Computed values

α-Al2O3 (space group R-3c), Ca on Al's site next to Zr on Al's site, charge -1, spin 1/2, about C3 symmetry, nucleus: Al with 6 O at 1.84 to 2.01 Å, 3.53 Å from the atom with the most spin, mean of 3 alike | PBEsol on HSE06 geometries | quadrupole coupling eQVzz/h of ²⁷Al: -4.61 MHz | net spin on the atom (in its Voronoi cell): 0.001 electrons
wurtzite AlN (space group P63mc), B on Al's site next to Sc on Al's site, charge +1, spin 1/2, about Cs symmetry, nucleus: Al with 4 N at 1.86 to 1.89 Å, 1.89 Å from the atom with the most spin, mean of 2 alike | r²SCAN on HSE06 geometries | quadrupole coupling eQVzz/h of ²⁷Al: -4.10 MHz | net spin on the atom (in its Voronoi cell): -0.002 electrons